the reaction SiHN(C(CH3)(NCH3))(CH3)* → Me-amd* + SiH* on Ru(10-11), Me-amd: N,N'-dimethylacetamidinate; RPBE//rev-vdW-DF2 (remark: not checked against measurements); reaction energy (each species adsorbed separately) -0.62 eV